DFT results

crystal, space group, method, volume [Å³/atom]
In4AlSbAs4, P1, PET-OMat-S (machine-learned potential), 30